1. Al4CO4 in Cmc21, +2.25% shear strain between [010] and [100]: G0W0+BSE 589 nm reflectivity 8.756 %, n at 589 nm 1.841 [experiment: unstrained Al4CO4 (orthorhombic): refractive index = 1.985 (at 589 nm, least principal value)]
2. ZnLa2C2 in I4/mmm: DFT (PBEsol) 589 nm reflectivity 51.60 %, n at 589 nm 2.937, k at 589 nm 2.962, n at 193 nm 1.799, k at 193 nm 1.394
3. trigonal Pt3Pd2Cu in No. 164, at a pressure of 3 GPa: r2SCAN meta-GGA 589 nm reflectivity 72.81 %, n at 589 nm 1.986, k at 589 nm 4.505, n at 193 nm 1.293, k at 193 nm 1.475
4. orthorhombic CdZnTe2 in No. 38: DFT (PBEsol) 589 nm reflectivity 41.48 %, n at 589 nm 4.253, k at 589 nm 1.215, n at 193 nm 1.308, k at 193 nm 2.256
5. CuGeIn2O5 in P3m1: r2SCAN+rVV10 589 nm reflectivity 17.25 %, n at 589 nm 2.183, k at 589 nm 0.649, n at 193 nm 2.045, k at 193 nm 1.086
6. In5AlP3Sb3 in P3m1: DFT (PBEsol) 589 nm reflectivity 41.32 %, n at 589 nm 4.142, k at 589 nm 1.340, n at 193 nm 0.868, k at 193 nm 2.223
7. orthorhombic MgHg3Se2Te2 in No. 35, constrained to the MgCd3Se2Te2 lattice: HSE06 hybrid DFT 589 nm reflectivity 29.25 %, n at 589 nm 3.299, n at 193 nm 2.150, k at 193 nm 1.534
8. monoclinic AgAuS2 in No. 12, +2.25% biaxial (010) strain at constant perpendicular cell length: rev-vdW-DF2 589 nm reflectivity 43.36 %, n at 589 nm 2.677, k at 589 nm 2.321, n at 193 nm 1.531, k at 193 nm 1.845
9. NbNi in P4/mmm, on the lattice of NbPd: r2SCAN meta-GGA 589 nm reflectivity 58.54 %, n at 589 nm 2.693, k at 589 nm 3.514, n at 193 nm 0.873, k at 193 nm 2.073
10. tetragonal RuCu3Ga5 in No. 119: r2SCAN meta-GGA 589 nm reflectivity 64.40 %, n at 589 nm 3.392, k at 589 nm 4.339, n at 193 nm 0.990, k at 193 nm 2.163
11. trigonal W3ReMn8 in No. 156: OFR2 589 nm reflectivity 66.28 %, n at 589 nm 2.975, k at 589 nm 4.415, n at 193 nm 1.005, k at 193 nm 2.729
12. triclinic Sn2BiSbTe5 in No. 1: DFT (PBEsol) 589 nm reflectivity 68.29 %, n at 589 nm 3.358, k at 589 nm 4.834, n at 193 nm 1.441, k at 193 nm 1.881
13. rhombohedral Ag3CuBr8 in No. 166, at a pressure of 2 GPa: DFT (PBEsol) 589 nm reflectivity 29.20 %, n at 589 nm 1.270, k at 589 nm 1.422, n at 193 nm 2.345, k at 193 nm 1.088
14. rhombohedral MoAsF6 in No. 148: r2SCAN meta-GGA 589 nm reflectivity 9.700 %, n at 589 nm 1.905, k at 589 nm 0.000, n at 193 nm 1.750, k at 193 nm 0.656
15. tetragonal Zr2GePTe2 in No. 115, constrained to the Zr2GeAsTe2 lattice: r2SCAN+D3(BJ) 589 nm reflectivity 48.00 %, n at 589 nm 4.021, k at 589 nm 2.391, n at 193 nm 1.509, k at 193 nm 2.535
16. hexagonal CaAuBi in No. 186, +3% (0001) biaxial strain: DFT (PBEsol) 589 nm reflectivity 54.82 %, n at 589 nm 4.637, k at 589 nm 3.046, n at 193 nm 0.979, k at 193 nm 1.938
17. trigonal ScGeIO6 in No. 149, constrained to the ScPbIO6 lattice: r2SCAN meta-GGA 589 nm reflectivity 15.64 %, n at 589 nm 2.309, k at 193 nm 1.063
18. orthorhombic NiCo2Ge2 in No. 51: r2SCAN meta-GGA 589 nm reflectivity 50.91 %, n at 589 nm 2.592, k at 589 nm 2.867, n at 193 nm 1.913, k at 193 nm 2.536
19. SnMoSe4 in C2/m: DFT-LDA 589 nm reflectivity 32.22 %, n at 589 nm 2.644, k at 589 nm 1.525, n at 193 nm 1.598, k at 193 nm 2.262
20. HfZrTaSe6 in R3: rev-vdW-DF2 589 nm reflectivity 36.85 %, n at 589 nm 2.096, k at 589 nm 1.921, n at 193 nm 1.804, k at 193 nm 2.104
21. tetragonal Ir3Al in No. 140, at a pressure of 5 GPa: r2SCAN meta-GGA 589 nm reflectivity 58.13 %, n at 589 nm 3.750, k at 589 nm 3.642, n at 193 nm 1.611, k at 193 nm 1.871
22. tetragonal Rh5GaAs in No. 123: r2SCAN meta-GGA 589 nm reflectivity 63.44 %, n at 589 nm 3.201, k at 193 nm 1.603
23. α-PbO2-type SnO2: HSE06+BSE 589 nm reflectivity 12.40 %, n at 589 nm 2.087 [experiment: SnO2 (tetragonal, P42/mnm): refractive index = 1.997 (293 K)]
24. titanite-type CaGe2O5 in No. 15, at a pressure of 4 GPa: HSE06+BSE 589 nm reflectivity 10.39 %, n at 589 nm 1.951